First-principles data

interstitial N in the Rh(100) subsurface, least strongly bound atom of the N adlayer (5.2 nm⁻², 3 per cell), lowest-energy site at a depth of 2.15 to 4.3 Å, other adatoms remaining on the surface by rev-vdW-DF2 => N vib. freq. (fixed host, min. of 3 modes) 426 cm^-1, intermediate frequency among the three frozen-host vibrational modes of the nitrogen atom 468 cm^-1, wavenumber ν̃ of the highest of three localised nitrogen vibrations in a static lattice 483 cm^-1
nitrogen interstitial in the subsurface region of tetragonal WSi2(112) (Si-terminated), weakest-bound of 8 N_ads per cell (9.7 nm⁻²) taken to its lowest-energy N_sub site ≤ 2.15 Å deep, the rest remaining N_ads by rev-vdW-DF2 (remark: the layer reconstructs the surface, and other reconstructions may be lower) => N vib. freq. (fixed host, min. of 3 modes) 428 cm^-1, intermediate frequency among the three frozen-host vibrational modes of the nitrogen atom 531 cm^-1, wavenumber ν̃ of the highest of three localised nitrogen vibrations in a static lattice 693 cm^-1
transition state for N diffusion into Co/Si-terminated CoSi(100), between the most favorable on-surface site and the most favorable site in the first 2.15 Å below the surface, 1.3 N atoms/nm² by rev-vdW-DF2 => lower frequency of the two N modes orthogonal to the reaction coordinate in a rigid host 556 cm^-1, vibrational wavenumber of N in the frozen host (upper of two modes normal to the path) 727 cm^-1
atomic N on the stepped Ru(10-15) surface, least strongly bound atom of the N adlayer (9.9 nm⁻², 10 per cell), lowest-energy site, other adatoms remaining on the surface by rev-vdW-DF2 (remark: metastable, as a structure with two adatoms bonded lies lower) => N vib. freq. (fixed host, min. of 3 modes) 458 cm^-1, intermediate frequency among the three frozen-host vibrational modes of the nitrogen atom 526 cm^-1, wavenumber ν̃ of the highest of three localised nitrogen vibrations in a static lattice 549 cm^-1
N(ads) on the Al-terminated (100) face of NiAl, least strongly bound atom of the N adlayer (4.5 nm⁻², 3 per cell), lowest-energy site, other adatoms remaining on the surface by rev-vdW-DF2 => N vib. freq. (fixed host, min. of 3 modes) 356 cm^-1, intermediate frequency among the three frozen-host vibrational modes of the nitrogen atom 398 cm^-1, wavenumber ν̃ of the highest of three localised nitrogen vibrations in a static lattice 479 cm^-1
interstitial N in the Cu(111) subsurface, weakest-bound of 5 N_ads per cell (9.9 nm⁻²) taken to its lowest-energy N_sub site ≤ 2.15 Å deep, the rest remaining N_ads by rev-vdW-DF2 (remark: the layer reconstructs the surface, and other reconstructions may be lower; metastable, as a structure with a displaced host atom lies over 1 eV lower) => N vib. freq. (fixed host, min. of 3 modes) 456 cm^-1, intermediate frequency among the three frozen-host vibrational modes of the nitrogen atom 521 cm^-1, wavenumber ν̃ of the highest of three localised nitrogen vibrations in a static lattice 560 cm^-1
an extra N atom in amorphous Ta75Si25, in one cell, at the most stable site, with nearby atoms Ta 2.11, Ta 2.14, Ta 2.15, Ta 2.18, Ta 2.22, Ta 2.32 Å away by DFT-r2SCAN (remark: a learned potential made the glass) => ω_min of the three N vibrational modes in the frozen-host approximation 457 cm^-1, partial-Hessian vibrational frequency (only the N atom displaced, middle of three modes) 542 cm^-1, wavenumber of the highest of three localised nitrogen modes in a rigid host 604 cm^-1